| Crystal | Symmetry | Case | Theory | Remark | Substitutional energy [eV] |
|---|---|---|---|---|---|
| Mg3 Pb4 S3 Se4 | #8 | Sb on the Se site (site 4 of 4), 1 in 12 | DFT-HSE06 | - | 2.47 |
| Ba3 Pd2 Zn4 | #12 | Ni on the Zn site (next to 1 Pd and 2 Zn), 1 in 12 | BLYP | doubtful: it includes the strain energy of another functional's geometry | 0.60 |